HfNbO4 (I41/a, tetragonal), (001) facet, 7.8 Å thick | DFT (PBE) | density of states N(E) averaged over approximately EF ± 0.2 eV 0.858 states/eV per atom
rutile WO2 (P42/mnm), (100) surface, 7.5 Å film | DFT (PBE) | surface energy 1.56 J m-2
Li4TaBiNb2O12 (R3) | DFT (r2SCAN) (remark: doubtful: it includes the strain energy of another functional's geometry) | E_mix (ref. Li2TaNbO6 and Li2BiNbO6, both R3) 2.276 meV per atom
BaSn (Cmcm, orthorhombic), (001) facet, 9.5 Å thick | DFT (PBE) | work function φ 2.98 eV
Mg2GeSiN4 (Pc) | DFT (PBE) | electron effective mass 0.30 m_e
ε-tantalum nitride (P-62m, hexagonal), (10-10) facet, 12.0 Å thick | PET-MAD-S 1.6 (machine-learned potential) | surface energy 2.85 J m-2
titanium dioxide, (100) thin film, ca. 12 Å thick, outermost oxygen exchanged for selenium | HSEsol | theoretical VBM–CBM gap 2.21 eV
W4Re (R-3m, rhombohedral), (0001) facet, 4.5 Å thick | DFT (PBE) | theoretical VBM–CBM gap 0.00 eV
ordered InAs0.25P0.75 (P-43m, cubic), Sn-for-P substitution (Sn_P), substituted fraction x = 1/12 | RPBE (remark: doubtful: it includes the strain energy of another functional's geometry) | ΔE_sub 1.56 eV
aluminum monoxycarbide (P-6m2, hexagonal) | DFT (PBEsol) | theoretical VBM–CBM gap 1.79 eV
ordered Ge0.5Si0.5O2 (Cmmm, orthorhombic), neutral interstitial O (O_i), biaxially strained by +2% in the (001) plane (tetragonal {001}), cell of 24 atoms, relative to the elemental phases | SevenNet-l3i5 (machine-learned potential) | energy of formation 3.10 eV
GaAl5P2As4 (Cm, monoclinic) | HSE06@PBE | theoretical lowest direct bandgap 2.358 eV